First-principles data

According to r2SCAN meta-GGA, Be15WS16 (I-43m) has a ρ of 2.90 g cm⁻³, a ΔE vs. competing phases of 151 meV per atom and a cohesive energy Ec of 4.54 eV atom⁻¹.
According to r2SCAN meta-GGA, perovskite YRuO3 has a ρ of 6.91 g cm⁻³, a ΔE vs. competing phases of 76 meV per atom and a cohesive energy Ec of 6.23 eV atom⁻¹.
According to r2SCAN+rVV10, CuAu-ordered Ga2SbAs (P-4m2) has a ρ of 5.49 g cm⁻³, a ΔE vs. competing phases of 35 meV per atom and a cohesive energy Ec of 3.27 eV atom⁻¹.
At the r2SCAN0 level, Ba24Sr7CaO32 (R3m) shows a ρ of 5.75 g cm⁻³ and a ΔE vs. competing phases of 46 meV per atom.
At the r2SCAN+U level, double perovskite Ho2NiMnO6 shows a ρ of 8.37 g cm⁻³ and a ΔE vs. competing phases of -35 meV per atom.
At the r2SCAN meta-GGA level, LaGaGe (P3m1) shows a ρ of 6.56 g cm⁻³, a ΔE vs. competing phases of -28 meV per atom, a cohesive energy Ec of 4.41 eV atom⁻¹ and a density of states at the Fermi energy of 0.17 per eV per atom.
At the r2SCAN meta-GGA level, Fe12GaSi3 (R-3m) shows a ρ of 7.52 g cm⁻³, a ΔE vs. competing phases of 33 meV per atom, a cohesive energy Ec of 4.71 eV atom⁻¹ and a density of states at the Fermi energy of 0.71 per eV per atom.
According to r2SCAN meta-GGA, MgAu5Ga (P4/mmm) has a ρ of 14.29 g cm⁻³, a ΔE vs. competing phases of 21 meV per atom, a cohesive energy Ec of 3.38 eV atom⁻¹ and a density of states at the Fermi energy of 0.30 per eV per atom.
At the r2SCAN+D4 level, Ge3AsTe6 (P21/m) shows a ρ of 6.02 g cm⁻³, a ΔE vs. competing phases of 85 meV per atom and a density of states at the Fermi energy of 0.30 per eV per atom.
According to r2SCAN meta-GGA, LaRhGe (I41md) (no spin) has a ρ of 7.69 g cm⁻³, a cohesive energy Ec of 5.38 eV atom⁻¹ and a density of states at the Fermi energy of 0.549 per eV per atom.
At the r2SCAN meta-GGA level, YCoNi (Imma) shows a ρ of 7.45 g cm⁻³, a ΔE vs. competing phases of 60 meV per atom, a cohesive energy Ec of 4.69 eV atom⁻¹ and a density of states at the Fermi energy of 0.72 per eV per atom.
At the r2SCAN meta-GGA level, AgZn2InS4 (I-42m) shows a ρ of 4.56 g cm⁻³, a ΔE vs. competing phases of 18 meV per atom and a cohesive energy Ec of 3.26 eV atom⁻¹.
According to r2SCAN meta-GGA, Pd4AgGa (C2/m) has a ρ of 11.01 g cm⁻³, a ΔE vs. competing phases of 26 meV per atom, a cohesive energy Ec of 4.02 eV atom⁻¹ and a density of states at the Fermi energy of 0.36 per eV per atom.
According to r2SCAN meta-GGA, Gd8BiAl7O24 (P-1) has a ρ of 7.61 g cm⁻³, a ΔE vs. competing phases of 99 meV per atom and a cohesive energy Ec of 6.54 eV atom⁻¹.
According to r2SCAN meta-GGA, Pd3CuGa4 (R3) has a ρ of 9.48 g cm⁻³, a ΔE vs. competing phases of 7 meV per atom, a cohesive energy Ec of 3.95 eV atom⁻¹ and a density of states at the Fermi energy of 0.16 per eV per atom.
According to r2SCAN meta-GGA, Ta3Mo (Immm) has a ρ of 15.28 g cm⁻³, a ΔE vs. competing phases of 7 meV per atom, a cohesive energy Ec of 7.49 eV atom⁻¹ and a density of states at the Fermi energy of 0.88 per eV per atom.
At the optB86b-vdW level, K2Pt2Ge (P-3m1) shows a ρ of 5.52 g cm⁻³, a ΔE vs. competing phases of 89 meV per atom and a density of states at the Fermi energy of 0.45 per eV per atom.
At the r2SCAN+rVV10 level, Mg2CdZn2Te5 (I-4m2) shows a ρ of 4.91 g cm⁻³, a ΔE vs. competing phases of 15 meV per atom and a cohesive energy Ec of 2.80 eV atom⁻¹.
In experiments on ZnS (F-43m), the density is 4.09 g/cm³ (β, 300 K) and the cohesive energy is 609 kJ/mol (zinc blende). At the r2SCAN+rVV10 level, sphalerite (ZnS) shows a ρ of 4.18 g cm⁻³, a ΔE vs. competing phases of -571 meV per atom and a cohesive energy Ec of 3.35 eV atom⁻¹.
At the r2SCAN+rVV10 level, LiY3Te4 (I4/mmm) shows a ρ of 5.71 g cm⁻³, a ΔE vs. competing phases of 7 meV per atom, a cohesive energy Ec of 4.64 eV atom⁻¹ and a density of states at the Fermi energy of 0.38 per eV per atom.
According to r2SCAN meta-GGA, Ag26ZnF27 (Fm-3m) has a ρ of 7.05 g cm⁻³, a ΔE vs. competing phases of 28 meV per atom, a cohesive energy Ec of 3.03 eV atom⁻¹ and a density of states at the Fermi energy of 0.03 per eV per atom.
At the r2SCAN meta-GGA level, quadruple perovskite YCu3Fe4O12 (Im-3) shows a ρ of 5.98 g cm⁻³, a ΔE vs. competing phases of 11 meV per atom, a cohesive energy Ec of 5.01 eV atom⁻¹ and a density of states at the Fermi energy of 0.17 per eV per atom.
As measured, KIO4 (I41/a) has a density of 3.618 g/cm³ (tetragonal, H0_4). According to r2SCAN meta-GGA, KIO4 (I41/a) has a ρ of 3.71 g cm⁻³, a ΔE vs. competing phases of 78 meV per atom and a cohesive energy Ec of 3.00 eV atom⁻¹.
According to r2SCAN meta-GGA, RaNb2O6 (Pbam) has a ρ of 6.57 g cm⁻³, a ΔE vs. competing phases of 5 meV per atom and a cohesive energy Ec of 6.57 eV atom⁻¹.